reaction Ru(C6H6)(chd)* → Ru(cyclo[CH2CHCHCHCHCH])(C6H6)* + H* on Ru(0001) precovered with 1.3 chd per nm², 1.59 nm² cell, chd: 1,3-cyclohexadiene
functional: harmonic transition-state theory on r2SCAN+rVV10//rev-vdW-DF2
remark: the same calculation in rev-vdW-DF2 missed its lab check on clean surfaces' barriers; the search may have missed a lower arrangement of the layer; may be too fast, as any rise to the separated fragments isn't counted
log10 of the forward rate constant in s⁻¹ (200 °C): 2.7
log10 of the forward rate constant in s⁻¹ (300 °C): 4.5
log10 of the forward rate constant in s⁻¹ (400 °C): 5.7

decomposition of adsorbed Mo(N(CH3)2)2 to adsorbed Mo(N(CH3)2) and adsorbed N(CH3)2 on the (321) surface of molybdenum
functional: harmonic transition-state theory on rev-vdW-DF2
remark: this method missed its lab check on barriers
log10 of the forward rate constant in s⁻¹ (200 °C): 8.5
log10 of the forward rate constant in s⁻¹ (300 °C): 9.2
log10 of the forward rate constant in s⁻¹ (400 °C): 9.7
log10 of the backward rate constant in s⁻¹ (300 °C, per site at unit coverages): 5.4

elementary step CH* -> C* + H* on the Rh(111) surface
functional: harmonic transition-state theory on r2SCAN+rVV10//rev-vdW-DF2
remark: the same calculation in rev-vdW-DF2 missed its lab check on barriers; the slab's lower magnetic state isn't used
log10 of the forward rate constant in s⁻¹ (200 °C): 3.9
log10 of the forward rate constant in s⁻¹ (300 °C): 5.6
log10 of the forward rate constant in s⁻¹ (400 °C): 6.8
log10 of the backward rate constant in s⁻¹ (300 °C, per site at unit coverages): 6.2